With DFT (r2SCAN), we obtain for the complex formed by a substitutional Au dopant and a substitutional Sn dopant in Si (silicon) (M_tot = 2 μ_B at q = +1, M_tot = 1 μ_B at q = 0) (remark: the spin is unsure; a lower electronic state was found; such values missed their lab check) a PL FWHM (0 K, electron capture, initial charge +1) of 0.06 eV.
Calculations on Ni on Zr's site in monoclinic ZrO2 [P21/c] (net spin 1 μB at charge +1 and 2 μB at charge 0) with HISS (remark: the same atoms are lower as another defect; a lower electronic state was found; such values missed their lab check) yield a PL FWHM (0 K, electron capture, initial charge +1) of 0.66 eV.